Simulation summary

hydrogenated amorphous SiCN with 39 atomic percent hydrogen (simulated as Si36N22C28H54), reaction Si-CH3 + CH3OH → Si-OCH3 + CH4 of one molecule with one Si-CH3 bond, at one 1.87 Å bond picked as typical, with the attacked Si bonded to 1 H and 3 C, and the leaving C to 3 H and 1 Si at angles of 105°, 113° and 114° to the bond, before the molecule comes by r²SCAN+rVV10 (remark: the glass is a bond-switching model) => net Bader charge of the silicon atom under attack 2.74 e, q_Bader(leaving C) -0.72 e
low-k organosilicate glass (SiCOH) with a 2:3 CH3:Si ratio (Si27C18O45H54 supercell), reaction Si-CH3 + H2S → Si-SH + CH4 of one molecule with one Si-CH3 bond, at one 1.84 Å bond picked for a low transition state, with the attacked Si bonded to 3 O and 1 C, and the leaving C to 3 H and 1 Si at angles of 109°, 112° and 112° to the bond, before the molecule comes by r²SCAN+rVV10 (remark: the glass is a bond-switching model) => net Bader charge of the silicon atom under attack 3.16 e, q_Bader(leaving C) -0.72 e